Simulation summary

Q: What does HSE06 hybrid DFT give for Ag incorporated on the Cu sublattice in CuAl2O4 spinel (1-in-4 replacement) (remark: doubtful: this method may have relaxed the cell to another structure than the given one)?
A: The density of states within about 0.4 eV of the Fermi energy is 0.003 states/eV per atom.

Q: What does r2SCAN meta-GGA give for neutral antisite Cu on the Al sublattice in TiCuAl (P-6m2) (supercell size: 36 atoms)?
A: The density of states within about 0.4 eV of the Fermi energy is 0.754 states/eV per atom.

Task: estimate the HSEsol result for a neutral Sc vacancy (site 4 of 5) in MgSc14Hf (P4/mmm) (32-atom cell).
Answer: density of states within about 0.4 eV of the Fermi energy 1.220 states/eV per atom

Q: What does HSE06 hybrid DFT give for a substitutional Ge impurity in rhombohedral Bi (R-3m) (1-in-32 replacement) (remark: doubtful)?
A: The density of states within about 0.4 eV of the Fermi energy is 0.196 states/eV per atom.

Q: What does DFT (PBEsol) give for Mg incorporated on the Al sublattice (site 3 of 3) in MoAl5 (P6322) (1-in-40 replacement)?
A: The density of states within about 0.4 eV of the Fermi energy is 0.209 states/eV per atom.

Q: What does DFT (PBEsol) give for TbIr3B2 (P6/mmm)?
A: The density of states within about 0.4 eV of the Fermi energy is 1.251 states/eV per atom, the degree of spin polarisation around EF is -73.12 % and the largest atomic spin magnetic moment is 5.901 μB.

Task: estimate the DFT (PBEsol) result for Si incorporated on the In sublattice in Sr3InO (Pm-3m) (1-in-7 replacement) (remark: doubtful: the average over energy may be far from the value at the Fermi level itself, and can even change the other way).
Answer: density of states within about 0.4 eV of the Fermi energy 0.623 states/eV per atom

Task: estimate the HISS result for a neutral vacancy on the Ga sublattice (4-fold site) in CaAg2Ga2 (P4/nmm) (supercell size: 30 atoms).
Answer: density of states within about 0.4 eV of the Fermi energy 0.380 states/eV per atom

Q: What does r2SCAN meta-GGA give for Nb3Au (Pm-3n)?
A: The density of states within about 0.4 eV of the Fermi energy is 1.143 states/eV per atom.

Task: estimate the DFT (PBEsol) result for a neutral Pd vacancy (site 2 of 4) in Ta2VPd9 (P4/mmm) (24-atom cell) (remark: not the ground state).
Answer: density of states within about 0.4 eV of the Fermi energy 0.873 states/eV per atom, degree of spin polarisation around EF 49.82 %, net spin magnetisation per cell 5.53 μB and largest atomic spin magnetic moment 2.178 μB

Q: What does HSE06 hybrid DFT give for a neutral vacancy on the Pd sublattice (10-fold site) in Ti3Co2Pd2As4 (Pm) (supercell size: 33 atoms)?
A: The density of states within about 0.4 eV of the Fermi energy is 0.387 states/eV per atom.

Task: estimate the DFT (PBEsol) result for neutral antisite Sr on the Mg sublattice in ordered Sr0.25Ca0.75Mg (P4/mmm) (supercell size: 32 atoms).
Answer: density of states within about 0.4 eV of the Fermi energy 0.871 states/eV per atom

Q: What does vdW-DF2 give for a neutral native B interstitial in FeAl2B2 (P4/mbm) (supercell size: 40 atoms)?
A: The density of states within about 0.4 eV of the Fermi energy is 0.316 states/eV per atom, the degree of spin polarisation around EF is 1.93 %, the net spin magnetisation per cell is 2.767 μB and the largest atomic spin magnetic moment is 0.477 μB.

Q: What does r2SCAN meta-GGA give for TiNb3Co7Cu (R3m)?
A: The density of states within about 0.4 eV of the Fermi energy is 1.286 states/eV per atom.

Task: estimate the r2SCAN meta-GGA result for Mg incorporated on the Ti sublattice in TiWSi (Pnma) (1-in-8 replacement).
Answer: density of states within about 0.4 eV of the Fermi energy 0.378 states/eV per atom

Q: What does HSE06 hybrid DFT give for a neutral vacancy on the La sublattice in La2Ni4AlP3 (P-4m2) (supercell size: 30 atoms)?
A: The density of states within about 0.4 eV of the Fermi energy is 0.403 states/eV per atom.

Q: What does r2SCAN+SOC give for Sr4Zn (I4/mmm)?
A: The density of states within about 0.4 eV of the Fermi energy is 1.038 states/eV per atom.

Task: estimate the HSE06 hybrid DFT result for Cd incorporated on the Al sublattice in cubic Laves phase YbAl2 (1-in-16 replacement).
Answer: density of states within about 0.4 eV of the Fermi energy 0.441 states/eV per atom

Task: estimate the AM05 result for Sr2Ni2SnSi3 (Cm).
Answer: density of states within about 0.4 eV of the Fermi energy 0.445 states/eV per atom

Task: estimate the BLYP result for Cr incorporated on the vanadium sublattice (8-fold site) in V7Sn (I4/mmm) (1-in-28 replacement).
Answer: density of states within about 0.4 eV of the Fermi energy 1.239 states/eV per atom

Task: estimate the HSE06 hybrid DFT result for Zr2TaRh (P4/mmm).
Answer: density of states within about 0.4 eV of the Fermi energy 0.665 states/eV per atom

Q: What does HSE06 hybrid DFT give for Cu incorporated on the Mo sublattice in D019 MoIr3 (1-in-6 replacement)?
A: The density of states within about 0.4 eV of the Fermi energy is 0.381 states/eV per atom.

Task: estimate the DFT (PBEsol) result for Al substituting for W in WP2 (Cmc21) (1 in 12).
Answer: density of states within about 0.4 eV of the Fermi energy 0.220 states/eV per atom

Q: What does DFT (PBEsol) give for Pt2Pd9Ag (P4/mmm)?
A: The density of states within about 0.4 eV of the Fermi energy is 1.510 states/eV per atom.